First-principles data

Within LAK on r2SCAN geometries, an O atom (bonded to 2 In and 1 Ga; 2.50 Å from the defect) at an O vacancy (charge 0; the missing O was bonded to 2 In and 1 Ga; nearest metals Ga at 1.6 Å, In at 1.8 Å, In at 2.4 Å, Ga at 3.4 Å and In at 3.6 Å) in reduced-density amorphous InGaZnO4 (ρ = 4.75 g cm⁻³) (remark: such values missed their lab check; a learned potential made the glass) is found to have a ¹⁷O quadrupolar coupling constant C_Q of 5.22 MHz.